Simulation summary

theta-Al₂Cu, nickel on the aluminum site, doped with 6.25% nickel by MN15-L → density of states within about 0.4 eV of the Fermi level 0.324 states/eV per atom
InAlPAs (Pmm2), (100) surface, 10.2 Å film by PET-OMat-S (machine-learned potential) → surface energy 0.63 J/m2
PbFe₂HfO₆ (Amm2), neutral oxygen self-interstitial, cell size N_atoms = 30 by HSE06 (remark: not the ground state) → calculated widest gap near the Fermi level 1.880 eV, calculated gap between filled and empty levels 1.880 eV, net spin moment of the cell 30 μB, largest spin moment on one atom 3.966 μB
Pd₄NiIn₅ (P4/mmm), (110)-oriented surface, film 6.8 angstroms in thickness by PET-OMat-S (machine-learned potential) → surface energy 0.75 J/m2
LiCN (Pnma), (110)-oriented surface, film 10.1 angstroms in thickness by TASK → electron affinity 0.92 eV
Ti₃AlC (R3̄m), rhenium on the aluminum site, on 1 of 7 sublattice sites by HSE06 → substitution energy 0.52 eV
CaCoGa₄ (P2₁/m), aluminum on the cobalt site, on 1 of 4 sublattice sites by r2SCAN → density of states within about 0.4 eV of the Fermi level 0.394 states/eV per atom
InGa₅N₄As₂ (Cm), neutral antisite nitrogen on the arsenic sublattice (next to 3 Ga and 1 In), cell size N_atoms = 36 by HSE12s → density of states within about 0.4 eV of the Fermi level 0.026 states/eV per atom